First-principles data

When SnSe2 (P-3m1) is measured, the band gap is 1.02 eV.
Task: estimate the G0W0 with spin-orbit coupling result for SnSe₂ (tin diselenide) in R-3m.
Answer: computed band gap 1.15 eV

Q: What does DFT-r2SCAN give for B1 Mg1 in P6₃/mmc (no spin)?
A: The computed band gap is 0.00 eV.